Calculated properties

trigonal LaAg3Sb2 [P-3m1], applied [1-100]–[11-20] shear of +1.12% / GGA-PBEsol / ΔE vs. the undeformed cell 0.402 meV/atom / shearing stress 0.502 GPa
tetragonal MgTaRu2 [P4/mmm] / HSE06 hybrid DFT / lowest zone-center optical phonon frequency (negative if imaginary) 111.9 cm⁻¹